First-principles data

Crystal, Symmetry, System, Theory, Result, measured
tetragonal Hf4ScN5(001) surface, "I4/m, no. 87", 6.8 Å film, DFT-PBE, electron work function 2.2 eV, -
trigonal Al4TeSeS2, "P3m1, no. 156", "mercury atom occupying an aluminum lattice site (site 1 of 4), 1 in 16", PBE+D3(BJ), calculated occupied-unoccupied gap 0.000 eV, -
AlAs(110) surface, -, 10.1 Å film, DFT-PBEsol, calculated minimum vertical band gap 1.227 eV, bulk AlAs (F-43m): smallest direct gap = 3.01 eV (300 K)
InGaPAs, P3m1, -, DFT-PBE, a-axis length 4.123 Å; unit-cell parameter c 20.49 Å, -